Os2ZnZr in Fm-3m by r²SCAN → volume 15.6 Å³/atom
KMgSb2Tl in I-4m2 by HSEsol → volume 32.0 Å³/atom